Calculated properties

Task: estimate the DFT-LDA result for NiPd2Ta (#123).
Answer: net magnetic moment 0.00 μB per atom

Q: What does DFT (PBEsol) give for CoCuNi2 (#123)?
A: The net magnetic moment is 0.71 μB per atom.

Q: What does r2SCAN meta-GGA give for Al4Co3Ni (#229)?
A: The net magnetic moment is 0.21 μB per atom.

Task: estimate the r2SCANh result for Cs4IrO4 (#12).
Answer: net magnetic moment 0.33 μB per atom

Task: estimate the DFT (PBEsol) result for CaCoPtO6 (P312).
Answer: net magnetic moment 0.31 μB per atom

Task: estimate the HSE12 result for FeNi5 (#10).
Answer: net magnetic moment 1.33 μB per atom

Q: What does optB86b-vdW give for GaNiO3 (#194)?
A: The net magnetic moment is 0.20 μB per atom.

Task: estimate the r2SCAN meta-GGA result for CoCsS2 (#71) (-2.4% strain applied along the [001] axis).
Answer: net magnetic moment 0.95 μB per atom

Task: estimate the DFT-LDA result for CePdBi (P63/mmc).
Answer: net magnetic moment 0.32 μB per atom

Task: estimate the DFT-LDA result for C2V (#191) (lattice parameters set to VB2 values).
Answer: net magnetic moment 0.00 μB per atom

Task: estimate the BEEF-vdW result for ScIrFeGa (F-43m).
Answer: net magnetic moment 0.21 μB per atom

Task: estimate the r2SCAN+rVV10 result for Fe4NbPd (#216).
Answer: net magnetic moment 1.50 μB per atom